- Bi2Al8O15 (space group C2/c): DFT-r2SCAN atomic volume 10.0 Å^3/atom